Simulation summary

monoclinic Bi₄Sc₂In₆Ga₄O₂₁ [Cm, No. 8], wavelength: 633, thickness: 10 by r2SCAN -> redness a* -13, yellowness b* -9, chroma C* 16, share of sunlight that a flat surface absorbs 55 %, transmittance of daylight through a film 10 nm thick 80 %, width of the hyperbolic range of photon energy 0.92 eV